First-principles data

With PBEsol ΔSCF on HSE06 geometries, we obtain for an O atom (bonded to 2 Si at 1.61 to 1.64 Å with an angle of 124°; 2.4 Å into the amorphous SiO2 from the SiO2/HfO2 interface nearest the channel's lower face) in a stack of HfO2 with an interfacial layer of SiO2 on Si0.75Ge0.25(001) strained to match silicon (remark: atoms' shifts narrowly missed their lab check; one small model of the interface; the alloy is an ordered stand-in) a shift in oxygen 1s binding energy from the average for atoms inside the amorphous SiO2 layer atop the channel of -0.23 eV, an initial-state (IS) core-level shift ΔE_IS of O 1s, with the mean binding energy inside the amorphous SiO2 on the channel's top face taken as zero of -0.26 eV and a total minus initial-state O 1s core-level shift, both relative to the mean line inside the amorphous SiO2 on the channel's upper face of 0.03 eV.

With scalar-relativistic r²SCAN, we obtain for a neutral Ne atom interacting with a neutral Hg atom in vacuum (lowest electronic state found, spin-unrestricted) a N_α − N_β at R = 0.6 Å of 2, a N_α − N_β at R = 0.7 Å of 2, a N_α − N_β at R = 0.8 Å of 2, a N_α − N_β at R = 0.9 Å of 2, a N_α − N_β at R = 1 Å of 2 and a N_α − N_β at R = 1.1 Å of 2.

Calculations on the gas-phase dissociation BF3(py) → BF3 + pyridine (py: pyridine) with B2GP-PLYP-D3(BJ)//ωB97X-D3(BJ) (remark: not checked against measurements) yield an energy required to break the bond at T = 0 K of 0.98 eV.

Calculations on gaseous In(thd) (thd: 2,2,6,6-tetramethyl-3,5-heptanedionato) with PBE0-D3(BJ) yield a μ of 1.51 D, an ε_HOMO of -6.53 eV, a computed frontier orbital energy gap of 5.38 eV, an E_ZPE of 739.1 kJ mol⁻¹, a standard molar entropy at 298 K of 540 J/(mol K) and a harmonic frequency of the strongest IR band of 1633 1/cm.

Calculations on gaseous SnFI (name: fluoroiodotin) with ωB97M-V without VV10//ωB97X-D3(BJ) (remark: not checked against measurements) yield an electronic contribution to the mean static polarizability of 11.5 Å³.

Calculations on ZB AlN containing 8.33% zinc and 8.33% zirconium (cation basis) (stress-free, one quasi-random Al40Zn4Zr4N48 cell) with r²SCAN+rVV10 yield a cell volume divided by the number of cation sites of 21.79 Å³.

Calculations on V_O near the SiO2/4H-SiC interface, polar (0001) and (000-1) faces (4.0 Å into the amorphous SiO2 from interface 1, the Si face, (0001), of 4H-SiC against SiO2, at a site bonded to 2 Si) with HSE06 (remark: one site in one model) yield a total spin moment in charge state 0 of 0.00 Bohr magnetons and a minimum Si–Si distance across the vacancy (q = 0) of 2.50 Å.

With rev-vdW-DF2//r²SCAN+rVV10, we obtain for the reaction O-H* + HfCl4 → O-HfCl3* + HCl on OH-functionalized 4H-SiC(0001) with one group on each top-layer Si atom (0.98 nm² cell) (remark: not checked against measurements; on the hexagonally stacked one of this polytype's two terraces) an energy of the adsorbed products relative to the separated reactants of -1.19 eV, an overall reaction energy, separated reactants to separated products of -0.84 eV and an energy of desorption of the volatile product of 0.35 eV.